Calculated properties

According to r2SCAN+rVV10, Ba2CdAs2 (Ibam) has an E_form of -1.13 eV per atom.
At the r2SCAN+rVV10 level, the cobalt niobium oxide CoNbO4 (C2/m) shows an E_form of -2.23 eV per atom.